Simulation summary

B27 TiSi by PBEsol -> density of states within about 0.4 eV of the Fermi level 0.401 states/eV per atom
HfTi2AlN (#63) by r2SCAN+SOC -> density of states within about 0.4 eV of the Fermi level 0.516 states/eV per atom
SrAuSnPb (#38), periodic 1/1 multilayer by r2SCAN -> density of states within about 0.4 eV of the Fermi level 0.354 states/eV per atom
Mo2Cu3Ni3 (#187) by PBEsol -> density of states within about 0.4 eV of the Fermi level 1.143 states/eV per atom
TaIr5 (#12) by WC -> density of states within about 0.4 eV of the Fermi level 0.844 states/eV per atom
SnTeSe (P-3m1), 4 + 4 superlattice by LDA -> density of states within about 0.4 eV of the Fermi level 0.527 states/eV per atom
HfZrTi2Te8 (P2/m), 1 + 1 superlattice by SCAN (remark: doubtful: the k-mesh, or the interpolation on it, may be too coarse) -> density of states within about 0.4 eV of the Fermi level 0.384 states/eV per atom
UCo4Sn (#216) by LDA -> density of states within about 0.4 eV of the Fermi level 1.395 states/eV per atom
Ag3Pt (#221) by vdW-DF-cx (remark: doubtful) -> density of states within about 0.4 eV of the Fermi level 0.289 states/eV per atom
Pd3CuIn (C2/c) by r2SCAN-L -> density of states within about 0.4 eV of the Fermi level 0.397 states/eV per atom
Zr2InAl (#65) by r2SCAN -> density of states within about 0.4 eV of the Fermi level 0.643 states/eV per atom
LiLaCu2P2 (#164) by r2SCAN -> density of states within about 0.4 eV of the Fermi level 0.079 states/eV per atom
Gd2BiO2 (#139) by PBEsol -> density of states within about 0.4 eV of the Fermi level 0.151 states/eV per atom, spin polarisation near the Fermi level -16.25 %, largest spin moment on one atom 6.830 μB
PdPtAuZn (#123), periodic 1/1 multilayer by v2-sregTM -> density of states within about 0.4 eV of the Fermi level 0.642 states/eV per atom
HfPdRuCu (P4/mmm), 2 + 2 superlattice by LDA -> density of states within about 0.4 eV of the Fermi level 0.494 states/eV per atom
Rh6CoNi (#51), periodic 2/2 multilayer by r2SCAN -> density of states within about 0.4 eV of the Fermi level 0.995 states/eV per atom, spin polarisation near the Fermi level -30.06 %, largest spin moment on one atom 2.278 μB
CrFeCoRu (#25), periodic 4/4 multilayer by PBEsol (remark: doubtful) -> density of states within about 0.4 eV of the Fermi level 1.217 states/eV per atom, spin polarisation near the Fermi level 5.87 %, largest spin moment on one atom 1.590 μB
HfTiFe8Zn2 (#115), periodic 1/1 multilayer by PBEsol (remark: doubtful) -> density of states within about 0.4 eV of the Fermi level 0.818 states/eV per atom, spin polarisation near the Fermi level -2.04 %, largest spin moment on one atom 1.589 μB
Hf2OsIn3 (#194) by r2SCAN+SOC -> density of states within about 0.4 eV of the Fermi level 0.577 states/eV per atom
InSn (#187), periodic 1/1 multilayer by LDA -> density of states within about 0.4 eV of the Fermi level 0.518 states/eV per atom
PdPt2NiSiGe (#156), periodic 1/1 multilayer by BEEF-vdW -> density of states within about 0.4 eV of the Fermi level 0.330 states/eV per atom
TiNi4 (R-3m) by HSE06 (remark: doubtful: the cell isn't fully relaxed) -> density of states within about 0.4 eV of the Fermi level 0.487 states/eV per atom, spin polarisation near the Fermi level -12.04 %, largest spin moment on one atom 0.976 μB
MgLa2CN (#67), periodic 2/2 multilayer by PBEsol -> density of states within about 0.4 eV of the Fermi level 0.496 states/eV per atom
BaMg2AuCd (#107) by HSEsol+SOC -> density of states within about 0.4 eV of the Fermi level 0.567 states/eV per atom
TaNbIr6 (#164), periodic 2/2 multilayer by mBEEF -> density of states within about 0.4 eV of the Fermi level 0.363 states/eV per atom
alpha-Ta2C (P-3m1) by HSEsol -> density of states within about 0.4 eV of the Fermi level 0.199 states/eV per atom, shear modulus (Hill average) 158.9 GPa, Young's modulus (Hill average) 403.2 GPa, elastic constant C11 525.7 GPa, elastic constant C12 192.0 GPa, elastic constant C13 154.6 GPa
TiMo (Pmmm), 1 + 1 superlattice by vdW-DF3-opt1 -> density of states within about 0.4 eV of the Fermi level 1.210 states/eV per atom
NbZn2Tl (#123) by revTPSS -> density of states within about 0.4 eV of the Fermi level 0.306 states/eV per atom
CuPt-type PtAg by vdW-DF3-opt1 -> density of states within about 0.4 eV of the Fermi level 0.446 states/eV per atom
BaSrAu2P2 (Pmm2), 2 + 2 superlattice by HSE06 -> density of states within about 0.4 eV of the Fermi level 0.119 states/eV per atom
Y3PSbAs (#123), periodic 1/1 multilayer by LDA (remark: doubtful: the k-mesh, or the interpolation on it, may be too coarse) -> density of states within about 0.4 eV of the Fermi level 0.130 states/eV per atom
ZrNi2Si2 (I4/mmm) by HSE06 -> density of states within about 0.4 eV of the Fermi level 0.383 states/eV per atom